DFT results

According to LAK, the (110) surface of half-Heusler ScAuSn in F-43m (20.7 Å film) has a work function of 4.05 eV.
At the PBE level, the (110) surface of HfCd in P4/nmm (4.3 Å film) shows a work function of 3.70 eV.
According to rev-vdW-DF2, the (010) surface of ZrTiNbN3 in Imm2 (6.6 Å film) has a work function of 2.92 eV.
At the PBE level, the (1 1 0) facet of L10 PdAu (6.0 Å thick) shows a work function of 5.34 eV.